Simulation summary

Tl$_4$Pa$_3$SbO$_{12}$ in Im-3m was studied in r²SCAN, where its mean Bader charge (Tl) equals 0.75 e, its mean Bader charge (Pa) equals 2.98 e, its mean Bader charge (Sb) equals 2.99 e and its mean Bader charge (O) equals -1.24 e.
Within r²SCAN, AgBiGe2S6 in C2/c is found to have a mean Bader charge (Ag) of 0.50 e, a mean Bader charge (Bi) of 1.42 e, a mean Bader charge (Ge) of 1.42 e and a mean Bader charge (S) of -0.79 e.
Within r²SCAN, Cu5Au4 in I4/mmm is found to have a mean Bader charge (Cu) of 0.28 e and a mean Bader charge (Au) of -0.35 e.
Within r²SCAN, Zr2NiPdAu2In2 in P-4m2 is found to have a mean Bader charge (Zr) of 1.67 e, a mean Bader charge (Ni) of -0.69 e, a mean Bader charge (Pd) of -0.92 e, a mean Bader charge (Au) of -1.22 e and a mean Bader charge (In) of 0.36 e.
Sc$_2$PdAl$_6$ in P-3m1 was studied in r²SCAN, where its mean Bader charge (Sc) equals 1.45 e, its mean Bader charge (Pd) equals -3.03 e and its mean Bader charge (Al) equals 0.02 e.
Within r²SCAN, L12 Fe$_3$Ga in Pm-3m is found to have a mean Bader charge (Fe) of 0.03 e and a mean Bader charge (Ga) of -0.10 e.
Within r²SCAN, GdZn$_3$ in Cmcm is found to have a mean Bader charge (Gd) of 1.43 e and a mean Bader charge (Zn) of -0.48 e.
La$_2$MgNi$_3$Sb$_4$ in P-4m2 was studied in r²SCAN, where its mean Bader charge (La) equals 1.52 e, its mean Bader charge (Mg) equals 1.57 e, its mean Bader charge (Ni) equals -0.42 e and its mean Bader charge (Sb) equals -0.83 e.
AcSbS in P4/nmm was studied in r2SCAN+rVV10, where its mean Bader charge (Ac) equals 1.94 e, its mean Bader charge (Sb) equals -0.54 e and its mean Bader charge (S) equals -1.41 e.
BaSrRhAs in Amm2 was studied in r2SCAN+rVV10, where its mean Bader charge (Ba) equals 1.09 e, its mean Bader charge (Sr) equals 1.32 e, its mean Bader charge (Rh) equals -1.09 e and its mean Bader charge (As) equals -1.33 e.
Sr$_2$LaPd$_4$Ge$_4$ in Immm was studied in r²SCAN, where its mean Bader charge (Sr) equals 1.41 e, its mean Bader charge (La) equals 1.60 e, its mean Bader charge (Pd) equals -0.74 e and its mean Bader charge (Ge) equals -0.37 e.
KMnP$_2$Se$_7$ in P1 was studied in r2SCAN+rVV10, where its mean Bader charge (K) equals 0.85 e, its mean Bader charge (Mn) equals 1.19 e, its mean Bader charge (P) equals 0.51 e and its mean Bader charge (Se) equals -0.44 e.
Within r2SCAN+rVV10, CsTlGa$_2$Cl$_8$ in R-3 is found to have a mean Bader charge (Cs) of 0.89 e, a mean Bader charge (Tl) of 0.80 e, a mean Bader charge (Ga) of 1.65 e and a mean Bader charge (Cl) of -0.62 e.
Within r²SCAN, Sr$_2$AlGe in Amm2 is found to have a mean Bader charge (Sr) of 1.31 e, a mean Bader charge (Al) of -0.38 e and a mean Bader charge (Ge) of -2.23 e.
CaScMg2Au4 in R-3m was studied in r²SCAN, where its mean Bader charge (Ca) equals 1.39 e, its mean Bader charge (Sc) equals 1.67 e, its mean Bader charge (Mg) equals 1.57 e and its mean Bader charge (Au) equals -1.55 e.
Within r²SCAN, CaAu$_2$Ga$_5$ in Immm is found to have a mean Bader charge (Ca) of 1.45 e, a mean Bader charge (Au) of -1.18 e and a mean Bader charge (Ga) of 0.18 e.